Formula  Space group  Case  observed  Functional  Remark  Surface energy [J/m^2]
V5Se4(2 1 0) slab  I4/m  -  -  PBEsol  perhaps lowered by a distortion  0.79
Sc5W2C7(1 1 1) slab  C2/m  -  -  r²SCAN+rVV10  -  1.80
TaPt  P4/mmm  (101) surface  -  r2SCAN  -  2.34
Bi2AsS(01-12) slab  R-3m  -  -  r²SCAN+rVV10  perhaps lowered by a distortion  0.23
AgCuHgSnTe4(1 0 5) slab  I-4  -  -  r²SCAN+rVV10  -  0.47
Nb7S8  P3m1  (10-10) surface  -  r2SCAN  -  1.10
Ag2ZnIn2S5(3 1 0) slab  C2221  -  -  r²SCAN+rVV10  perhaps lowered by a distortion  0.59
ZrN (zirconium(III) nitride)  P-6m2  (10-10) surface plane  -  r²SCAN+rVV10  -  1.31
YNiSi2(1 1 0) slab  Cmcm  treated as non-magnetic  -  r2SCAN  -  1.55
ordered ZnTe0.0625Se0.9375(0 4 1) slab  Cm  -  -  r2SCAN  -  0.37
ordered Hf0.5Zr0.5(11-23) slab  P-6m2  -  -  LDA  -  2.13
Pu2Sn(10-10) slab  P63/mmc  -  -  r2SCAN  -  0.99
KZnP(11-22) slab  P63/mmc  -  -  r2SCAN  -  0.57
A15 V3Ir(3 2 1) slab  -  -  -  r²SCAN+rVV10  -  3.72
Zr2TaB6(11-26) slab  P6/mmm  -  -  r2SCAN  -  2.63
LiGaGe(11-20) slab  P63mc  -  -  r2SCAN  -  0.79
YIrCu  Pnma  (101) surface  -  r²SCAN+rVV10  -  1.72
Li3Zn2SbO6(1 0 -1) slab  C2/m  -  -  r2SCAN  -  0.92
HfTiC(2 0 1) slab  C2/m  -  -  r2SCAN  -  2.07
Ag8CuHg4Ge3O16(1 0 -1) slab  P1  -  -  r2SCAN  -  0.42
BaDy2MnO5(1 0 0) slab  Pnma  -  -  r²SCAN+U  -  1.19
α-titanium(20-21) slab  P63/mmc  -  Ti (P63/mmc): mean surface energy = 1.7 J/m²  r2SCAN  -  2.21
Sr2CuTeO6  I4/m  (100) surface  -  r2SCAN  -  1.23
Pd12Cu6Sb(0001) slab  R-3  -  -  r2SCAN  -  1.36
Y2InGaGe  Pmc21  (121) surface  -  r2SCAN  -  1.12
ordered Mg0.5Zn0.5S(2 1 0) slab  Pna21  -  -  r2SCAN  -  0.56
Pt4Cu3Sb(1 1 4) slab  I4/mmm  -  -  r2SCAN  -  1.33
InGa2As3  Cc  (101) surface  -  r²SCAN+rVV10  -  0.78
NbSeOF7(0 1 0) slab  Pnma  -  -  r²SCAN+rVV10  -  0.17
MoO(PO4)  Cc  (1 1 1) surface plane  -  r²SCAN+U  -  0.88
Ho3Tl(1 1 1) slab  Pm-3m  -  -  r2SCAN  -  1.02
Nb3Mo3Al2(10-10) slab  R32  -  -  r2SCAN  -  2.54